BEEF-vdW gives a neutral Ru vacancy (next to 8 Ti) in Ti2Ru3Ga (P4/mmm) (24-atom cell, from the pure elements) (remark: doubtful: it includes the strain energy of another functional's geometry) a formation energy of 3.04 eV.
HSE06 gives Mg on the Sc site in hexagonal NiTiSc (P-62m, No. 189) (substitution level 1/9) (remark: doubtful: it includes the strain energy of another functional's geometry) a substitution energy of 0.81 eV.
r²SCAN predicts that monoclinic Hg3Pb3SeTe5 (Cm, No. 8) has a ΔHf of -0.26 eV per atom.
HSE06 gives Ge substituting for Al (next to 2 As and 2 P) in Al3PAs2 (I-4m2) (1 in 15) a computed largest Eg near the Fermi energy of 1.967 eV and a computed gap between the highest occupied and lowest unoccupied levels of 0.000 eV.